Simulation summary

| formula | space group | theory | result |
|---|---|---|---|
| Ge3Si7 | Cm | Tersoff (force field) | volume per atom 20.8 Å3/atom |
| SeTe₅Zn₆ | P3m1, trigonal | PBEsol | cell length a 4.235 Å; unit-cell parameter c 20.89 Å; ρ_calc 5.679 g/cm3; mean NN distance 2.579 Å; minimum first-shell coordination distance d_min of Te 2.611 Å; maximum first-shell bond length around tellurium 2.637 Å |